- Mn2Ge (I4/mmm), Fe substituting for Mn (12-fold site), 25% Fe: r2SCAN average DOS within approximately ±0.4 eV of the Fermi level 0.575 states/eV per atom, spin polarization near E_F -7.31 %, total magnetic moment per cell 10.69 μB, highest spin magnetic moment among all atomic sites 3.202 μB
- wolframite-type TaGaO4(001) surface (P2/c, no. 13), thickness t = 5.0 Å: SCAN+rVV10 ionisation energy 7.4 eV